According to r2SCAN meta-GGA, orthorhombic CuInSeS (I212121) has an electron-phonon coupling λ with 0.05 holes per atom in r2SCAN of 0.121, a logarithmic mean energy of the phonons that couple with 0.05 holes per atom in r2SCAN of 10.9 meV, a superconducting temperature by anisotropic theory with 0.05 holes per atom in r2SCAN of 0.0 K and a superconducting temperature with 0.05 holes per atom in r2SCAN of 0.0 K. At the r2SCAN meta-GGA level, trigonal BiGeTe3 (P-31m) shows an electron-phonon coupling λ with 0.05 holes per atom in r2SCAN of 0.136, a logarithmic mean energy of the phonons that couple with 0.05 holes per atom in r2SCAN of 6.7 meV, a superconducting temperature by anisotropic theory with 0.05 holes per atom in r2SCAN of 0.0 K and a superconducting temperature with 0.05 holes per atom in r2SCAN of 0.0 K. According to r2SCAN meta-GGA, rhombohedral AlGeTe (R-3m) has an electron-phonon coupling λ with 0.05 holes per atom in r2SCAN of 0.603, a logarithmic mean energy of the phonons that couple with 0.05 holes per atom in r2SCAN of 10.0 meV, a superconducting temperature by anisotropic theory with 0.05 holes per atom in r2SCAN of 2.5 K and a superconducting temperature with 0.05 holes per atom in r2SCAN of 2.3 K. Measurements on Sb2Te3 (monoclinic C2/m, metastable (quenched from high pressure)) find a superconducting temperature of 1.75 K (polycrystal, fully superconducting below this, ambient pressure). At the r2SCAN meta-GGA level, rhombohedral Sb2Te3 (R-3m) shows an electron-phonon coupling λ with 0.05 holes per atom in r2SCAN of 0.337, a logarithmic mean energy of the phonons that couple with 0.05 holes per atom in r2SCAN of 6.8 meV, a superconducting temperature by anisotropic theory with 0.05 holes per atom in r2SCAN of 0.1 K and a superconducting temperature with 0.05 holes per atom in r2SCAN of 0.0 K. At the r2SCAN meta-GGA level, monoclinic Hg2CdTe3 (Cc) shows an electron-phonon coupling λ with 0.05 holes per atom in r2SCAN of 0.152, a logarithmic mean energy of the phonons that couple with 0.05 holes per atom in r2SCAN of 5.1 meV, a superconducting temperature by anisotropic theory with 0.05 holes per atom in r2SCAN of 0.0 K and a superconducting temperature with 0.05 holes per atom in r2SCAN of 0.0 K. According to r2SCAN meta-GGA, monoclinic Ba2Cu2ZrSe5 (C2/m) has an electron-phonon coupling λ with 0.05 holes per atom in r2SCAN of 0.236, a logarithmic mean energy of the phonons that couple with 0.05 holes per atom in r2SCAN of 9.8 meV, a superconducting temperature by anisotropic theory with 0.05 holes per atom in r2SCAN of 0.0 K and a superconducting temperature with 0.05 holes per atom in r2SCAN of 0.0 K. At the r2SCAN meta-GGA level, tetragonal Ga2GeTe (I-42d) shows an electron-phonon coupling λ with 0.05 holes per atom in r2SCAN of 0.284, a logarithmic mean energy of the phonons that couple with 0.05 holes per atom in r2SCAN of 14.1 meV, a superconducting temperature by anisotropic theory with 0.05 holes per atom in r2SCAN of 0.0 K and a superconducting temperature with 0.05 holes per atom in r2SCAN of 0.0 K. At the r2SCAN meta-GGA level, monoclinic Sc2SnTe4 (C2/m) shows an electron-phonon coupling λ with 0.05 holes per atom in r2SCAN of 0.222, a logarithmic mean energy of the phonons that couple with 0.05 holes per atom in r2SCAN of 9.9 meV, a superconducting temperature by anisotropic theory with 0.05 holes per atom in r2SCAN of 0.0 K and a superconducting temperature with 0.05 holes per atom in r2SCAN of 0.0 K. According to r2SCAN meta-GGA, chalcopyrite ZnSiAs2 has an electron-phonon coupling λ with 0.05 holes per atom in r2SCAN of 0.285, a logarithmic mean energy of the phonons that couple with 0.05 holes per atom in r2SCAN of 17.9 meV, a superconducting temperature by anisotropic theory with 0.05 holes per atom in r2SCAN of 0.0 K and a superconducting temperature with 0.05 holes per atom in r2SCAN of 0.0 K. At the r2SCAN meta-GGA level, monoclinic Cu2In2Te3S (C2) shows an electron-phonon coupling λ with 0.05 holes per atom in r2SCAN of 0.139, a logarithmic mean energy of the phonons that couple with 0.05 holes per atom in r2SCAN of 9.1 meV, a superconducting temperature by anisotropic theory with 0.05 holes per atom in r2SCAN of 0.0 K and a superconducting temperature with 0.05 holes per atom in r2SCAN of 0.0 K. At the r2SCAN meta-GGA level, Li2SnSe3 (Cc) shows an electron-phonon coupling λ with 0.05 holes per atom in r2SCAN of 0.556, a logarithmic mean energy of the phonons that couple with 0.05 holes per atom in r2SCAN of 5.6 meV, a superconducting temperature by anisotropic theory with 0.05 holes per atom in r2SCAN of 0.9 K and a superconducting temperature with 0.05 holes per atom in r2SCAN of 0.8 K. According to r2SCAN meta-GGA, Ga4Sb3As (P-43m) has an electron-phonon coupling λ with 0.05 holes per atom in r2SCAN of 0.221, a logarithmic mean energy of the phonons that couple with 0.05 holes per atom in r2SCAN of 14.4 meV, a superconducting temperature by anisotropic theory with 0.05 holes per atom in r2SCAN of 0.0 K and a superconducting temperature with 0.05 holes per atom in r2SCAN of 0.0 K. According to r2SCAN meta-GGA, In2AlP3 (I-4m2) has an electron-phonon coupling λ with 0.05 holes per atom in r2SCAN of 0.236, a logarithmic mean energy of the phonons that couple with 0.05 holes per atom in r2SCAN of 18.3 meV, a superconducting temperature by anisotropic theory with 0.05 holes per atom in r2SCAN of 0.0 K and a superconducting temperature with 0.05 holes per atom in r2SCAN of 0.0 K. According to r2SCAN meta-GGA, alpha-SnS has an electron-phonon coupling λ with 0.05 holes per atom in r2SCAN of 0.459, a logarithmic mean energy of the phonons that couple with 0.05 holes per atom in r2SCAN of 12.3 meV, a superconducting temperature by anisotropic theory with 0.05 holes per atom in r2SCAN of 1.3 K and a superconducting temperature with 0.05 holes per atom in r2SCAN of 1.0 K. According to r2SCAN meta-GGA, tetragonal Ca3MgSe4 (P4/mmm) has an electron-phonon coupling λ with 0.05 holes per atom in r2SCAN of 0.218, a logarithmic mean energy of the phonons that couple with 0.05 holes per atom in r2SCAN of 11.7 meV, a superconducting temperature by anisotropic theory with 0.05 holes per atom in r2SCAN of 0.0 K and a superconducting temperature with 0.05 holes per atom in r2SCAN of 0.0 K. At the r2SCAN meta-GGA level, defect chalcopyrite CdGa2Te4 shows an electron-phonon coupling λ with 0.05 holes per atom in r2SCAN of 0.304, a logarithmic mean energy of the phonons that couple with 0.05 holes per atom in r2SCAN of 7.8 meV, a superconducting temperature by anisotropic theory with 0.05 holes per atom in r2SCAN of 0.0 K and a superconducting temperature with 0.05 holes per atom in r2SCAN of 0.0 K. According to r2SCAN meta-GGA, stannite Cu2CdSnS4 (I-42m) has an electron-phonon coupling λ with 0.05 holes per atom in r2SCAN of 0.101, a logarithmic mean energy of the phonons that couple with 0.05 holes per atom in r2SCAN of 12.1 meV, a superconducting temperature by anisotropic theory with 0.05 holes per atom in r2SCAN of 0.0 K and a superconducting temperature with 0.05 holes per atom in r2SCAN of 0.0 K. At the r2SCAN meta-GGA level, alpha-SnSe (Pnma) shows an electron-phonon coupling λ with 0.05 holes per atom in r2SCAN of 0.52, a logarithmic mean energy of the phonons that couple with 0.05 holes per atom in r2SCAN of 7.3 meV, a superconducting temperature by anisotropic theory with 0.05 holes per atom in r2SCAN of 1.1 K and a superconducting temperature with 0.05 holes per atom in r2SCAN of 1.0 K. According to r2SCAN meta-GGA, rock-salt PbSe (Fm-3m) has an electron-phonon coupling λ with 0.05 holes per atom in r2SCAN of 0.42, a logarithmic mean energy of the phonons that couple with 0.05 holes per atom in r2SCAN of 8.7 meV, a superconducting temperature by anisotropic theory with 0.05 holes per atom in r2SCAN of 0.6 K and a superconducting temperature with 0.05 holes per atom in r2SCAN of 0.5 K. At the r2SCAN meta-GGA level, monoclinic OsSbS (P21/c) shows an electron-phonon coupling λ with 0.05 holes per atom in r2SCAN of 0.509, a logarithmic mean energy of the phonons that couple with 0.05 holes per atom in r2SCAN of 21.9 meV, a superconducting temperature by anisotropic theory with 0.05 holes per atom in r2SCAN of 3.5 K and a superconducting temperature with 0.05 holes per atom in r2SCAN of 3.0 K. According to r2SCAN meta-GGA, rhombohedral InGeS (R-3m) has an electron-phonon coupling λ with 0.05 holes per atom in r2SCAN of 0.373, a logarithmic mean energy of the phonons that couple with 0.05 holes per atom in r2SCAN of 13.1 meV, a superconducting temperature by anisotropic theory with 0.05 holes per atom in r2SCAN of 1.4 K and a superconducting temperature with 0.05 holes per atom in r2SCAN of 0.3 K. According to r2SCAN meta-GGA, tetragonal Rb2HgGeTe4 (I-42m) has an electron-phonon coupling λ with 0.05 holes per atom in r2SCAN of 0.375, a logarithmic mean energy of the phonons that couple with 0.05 holes per atom in r2SCAN of 6.6 meV, a superconducting temperature by anisotropic theory with 0.05 holes per atom in r2SCAN of 0.2 K and a superconducting temperature with 0.05 holes per atom in r2SCAN of 0.2 K. According to r2SCAN meta-GGA, rhombohedral Sb2Se3 (R-3m) has an electron-phonon coupling λ with 0.05 holes per atom in r2SCAN of 0.585, a logarithmic mean energy of the phonons that couple with 0.05 holes per atom in r2SCAN of 7.6 meV, a superconducting temperature by anisotropic theory with 0.05 holes per atom in r2SCAN of 1.9 K and a superconducting temperature with 0.05 holes per atom in r2SCAN of 1.7 K. At the r2SCAN meta-GGA level, orthorhombic Ag3AsSe4 (Pmn21) shows an electron-phonon coupling λ with 0.05 holes per atom in r2SCAN of 0.307, a logarithmic mean energy of the phonons that couple with 0.05 holes per atom in r2SCAN of 8.1 meV, a superconducting temperature by anisotropic theory with 0.05 holes per atom in r2SCAN of 0.0 K and a superconducting temperature with 0.05 holes per atom in r2SCAN of 0.0 K.